Simulation summary

Compound  System  Functional  Remark  Result
gaseous SiH3(tBu)  name: (tert-butyl)silane  G0W0@ωB97X-D3(BJ)//ωB97X-D3(BJ)  not checked against measurements  negative of the energy of occupied level 10 relative to vacuum, counted from the highest, degenerate levels grouped 22.4 eV; negative of the energy of occupied level 11 relative to vacuum, counted from the highest, degenerate levels grouped 25.4 eV
gaseous COCl2  name: carbonyl chloride  G0W0@ωB97X-D3(BJ)//ωB97X-D3(BJ)  not checked against measurements  negative of the energy of occupied level 10 relative to vacuum, counted from the highest, degenerate levels grouped 26.3 eV; negative of the energy of occupied level 11 relative to vacuum, counted from the highest, degenerate levels grouped 28.1 eV; negative of the energy of occupied level 12 relative to vacuum, counted from the highest, degenerate levels grouped 34.4 eV
gaseous GeMe3(NH2)  name: aminotrimethylgermane  G0W0@ωB97X-D3(BJ)//ωB97X-D3(BJ)  not checked against measurements  negative of the energy of occupied level 10 relative to vacuum, counted from the highest, degenerate levels grouped 22.0 eV; negative of the energy of occupied level 11 relative to vacuum, counted from the highest, degenerate levels grouped 22.8 eV; negative of the energy of occupied level 12 relative to vacuum, counted from the highest, degenerate levels grouped 26.1 eV